Computed values

PBE gives ScBi2FeO6 (R3) (+2% biaxial strain in the (0001) plane) a (0001) out-of-plane strain of -0.990 %.
PBEsol gives CaCu5-type Co5Y (under biaxial strain of -1% in the (0001) plane) a (0001) out-of-plane strain of 0.789 %.